DFT results

formula & case & functional & remark & IR intensity per cell with the field normal to the surface [km/mol] \\
\hline
clean Si(001)-2×1 & band of the rock of SiH3 bonded to Ge (2 modes per cell) at the reacting site after the step SiH4(g) → SiH3* + H* (at neighbouring atoms of two dimers in one row (bare Ge and bare Ge)), 2.4 nm² cell & r²SCAN+rVV10 & not checked against measurements; this method's intensities are noisy on Si and Ge, and weak ones by twofold or more; the product may have lower forms & 0.6 \\